Simulation summary

Ge2Mg6Si (Immm, #71) by r2SCAN -> energy above hull (E_hull) 0.0 meV per atom, E_coh 2.82 eV atom⁻¹, density 2.75 g/cm3
Mn3Ni3Sn2 (R3m, #160) by r2SCAN -> formation energy from the elements -0.18 eV atom⁻¹
F6HgNiRb2 (Fm-3m, #225) by r2SCAN+U -> unsigned on-site spin magnetic moment (Ni, w/ SOC) 1.73 μ_B
Nb5GaGe2 (I4/mcm) by r2SCAN -> L* (CIELAB colour) 76, a* 1, b* value 1, CIE 1976 a,b chroma 2
Nb3S8W (R3m, #160) by r2SCAN+rVV10 -> elastic tensor component C11 197 GPa, elastic tensor component C12 71.2 GPa, elastic tensor component C13 10.5 GPa, elastic tensor component C33 49.7 GPa, elastic tensor component C44 13.1 GPa, elastic tensor component C14 3.1 GPa
Co4Ga3Zr (R-3m, #166) by r2SCAN -> electronic DOS at the Fermi energy 0.27 per eV per atom
As2GeSr (C2/c, #15) by r2SCAN+SOC -> r2SCAN gap with SOC 0.75 eV
AuPdZn6 (P4/mmm, #123) by r2SCAN -> width of the hyperbolic frequency range 0.00 eV, average interband dielectric loss factor ε″ over the 800–2500 nm band 26
LiPdF6 (R-3) by r2SCAN -> ε_1 at 633 nm 2.2, optical dielectric constant (imaginary part, 633 nm) 1.6
Li2O2PrSe2Tb (P4mm, #99) by r2SCAN -> NN Tb–O separation 2.26 Å, NN Pr–O separation 2.35 Å, NN Li–Se separation 2.52 Å
C42H22N8O2 (C2, #5) by r2SCAN+SOC -> VB spin splitting 0.00 meV, conduction band spin-splitting energy 0.00 meV
HSbSr2 (P4/nmm, #129) by r2SCAN+rVV10 -> energy above hull (E_hull) 0.0 meV per atom, E_coh 3.35 eV atom⁻¹, density 4.61 g/cm3, formation enthalpy with spin-orbit coupling -1.094 eV atom⁻¹
CaCoO7P2 (P21/c, #14) by r2SCAN+U -> mean Bader effective charge Q_B of Ca 1.70 e, mean Bader effective charge Q_B of Co 1.46 e, mean Bader effective charge Q_B of P 3.88 e, mean Bader effective charge Q_B of O -1.56 e
GeHgSe4Tl2 (I-42m, #121) by r2SCAN+rVV10 -> mean Bader effective charge Q_B of Tl 0.57 e, mean Bader effective charge Q_B of Hg 0.43 e, mean Bader effective charge Q_B of Ge 1.02 e, mean Bader effective charge Q_B of Se -0.65 e
Bi4SrTi3 (Fmmm, #69) by r2SCAN+rVV10 -> reflectance trough wavelength 430 nm, reflectance at the dip minimum 43 %
AgTeSe3 (C2/m) by r2SCAN+rVV10 -> computed E_g^SOC 0.00 eV
Cs5Pb2S4 (C2/m, #12) by r2SCAN+rVV10 -> DOS at E_F with SOC 0.07 per eV per atom
As2Au2F12Se6 (P-1, #2) by r2SCAN+rVV10 -> energy above hull (E_hull) 0.0 meV per atom, E_coh 3.35 eV atom⁻¹, density 5.57 g/cm3, formation enthalpy with spin-orbit coupling -1.497 eV atom⁻¹
As2AuCa2Cu (P-6m2, #187) by HSE06 -> computed electronic band gap 0.00 eV
La2RhSi2 (C2/m, #12) by r2SCAN -> K_0 74 GPa
NiRh2Sn4 (R-3m, #166) by r2SCAN -> modulus of rigidity (G) 45.5 GPa, Young's modulus (Y) 121 GPa, Poisson ratio 0.33, density 8.99 g/cm3, hydrostatic bulk modulus 122 GPa, universal anisotropy factor A_U 0.98
Ba2InMg (Fm-3m, #225) by r2SCAN -> mean Bader effective charge Q_B of Ba 1.02 e, mean Bader effective charge Q_B of Mg -0.51 e, mean Bader effective charge Q_B of In -1.54 e
CuGaSeTe (Cc, #9) by r2SCAN+rVV10 -> pressure derivative of the band gap 72.1 meV/GPa, computed slope of E_g versus the natural logarithm of volume -4.66 eV, computed rate of change of the minimum vertical gap with the natural logarithm of volume -4.66 eV, hydrostatic bulk modulus 64.7 GPa
Co2PdTi5Zr2 (P4/mbm, #127) by r2SCAN -> cell volume per atom 16.6 A^3/atom